DFT results

scandium hafnium nitride ScHf3N (No. 31), (001) face
functional: DFT-r2SCAN
surface formation energy: 2.1 J/m^2

MgCd3Se4 (P-43m), (110) surface
functional: r²SCAN+rVV10
surface formation energy: 0.5 J/m^2

SrMgPd (Pnma), (210) surface
functional: DFT-r2SCAN
surface formation energy: 0.7 J/m^2

Ir3B (P63/mmc), (0001) surface
functional: DFT-r2SCAN
surface formation energy: 2.4 J/m^2

Ta3C (P63/mmc), (20-23) surface
functional: DFT-r2SCAN
surface formation energy: 2.7 J/m^2

(001)-oriented beta′-molybdic oxide surface (No. 14)
functional: r²SCAN+U
remark: may be polar
surface formation energy: 1.8 J/m^2

neodymium gallium nitride NdGaN2 (No. 122), (110) face
functional: DFT-r2SCAN
surface formation energy: 1.1 J/m^2

lanthanum niobium nickel silicide LaNbNi2Si2 (No. 187), (10-14) face, spin-paired calculation
functional: DFT-r2SCAN
surface formation energy: 1.8 J/m^2

barium tungsten oxide Ba3W2O9 (No. 167), (10-14) face
functional: DFT-r2SCAN
surface formation energy: 0.6 J/m^2

Sc2WAl3 intermetallic (No. 212), (221) face
functional: DFT-r2SCAN
surface formation energy: 1.7 J/m^2

Ta4Rh3 (P6/mmm), (11-21) surface
functional: DFT-r2SCAN
surface formation energy: 2.4 J/m^2

(211)-oriented A15 Mo3Ge surface
functional: DFT-r2SCAN
surface formation energy: 2.5 J/m^2

SrRuSi2 (Cmcm), (061) surface
functional: DFT-r2SCAN
surface formation energy: 1.1 J/m^2

copper niobium oxide Cu9Nb8O24 (No. 12), (112) face
functional: DFT-r2SCAN
surface formation energy: 0.7 J/m^2

magnesium hafnium boride MgHf3B8 (No. 191), (20-21) face
functional: DFT-r2SCAN
surface formation energy: 2.8 J/m^2

(102)-oriented CuAl2PN4 surface (No. 82)
functional: DFT-r2SCAN
surface formation energy: 2.2 J/m^2

(100)-oriented KNaB2Te2O10 surface (No. 33)
functional: DFT-r2SCAN
surface formation energy: 0.8 J/m^2

Zr2Bi intermetallic (No. 139), (112) face
functional: r²SCAN+rVV10
surface formation energy: 1.3 J/m^2

SrZr3N4 (R-3m), (01-15) surface
functional: DFT-r2SCAN
surface formation energy: 1.4 J/m^2

(021)-oriented Cs8(SH)4(SeH)3F surface (No. 6)
functional: r²SCAN+rVV10
surface formation energy: 0.3 J/m^2

Sc3ZrCo2Ga2 (Pn-3m), (111) surface
functional: DFT-r2SCAN
surface formation energy: 1.8 J/m^2

(100)-oriented rock salt hafnium(IV) carbide surface
functional: DFT-r2SCAN
surface formation energy: 1.9 J/m^2
experiment: HfC (phase not stated): mean surface energy 1.825 J/m² (1773 K, multiphase equilibrium)

zinc titanium vanadium nitride ZnTiV2N2 (No. 194), (0001) face
functional: DFT-r2SCAN
surface formation energy: 2.1 J/m^2

Cu3TaTe4 (P-43m), (311) surface
functional: r²SCAN+rVV10
remark: may be polar
surface formation energy: 0.7 J/m^2